First-principles data

1. Sc6BiAs2Te3 in C2/m: r²SCAN L* 65, colour parameter a* -1, CIELAB b* -1, CIELAB chroma 1
2. BaSr2RuO6 (barium strontium ruthenium oxide) in P2_1/c, No. 14: r²SCAN shear modulus of elasticity 35.2 GPa, modulus of elasticity 94.2 GPa, Poisson's ratio 0.34, mass per unit volume 5.47 g/cm^3, B 95.0 GPa, elastic anisotropy (universal index) 0.62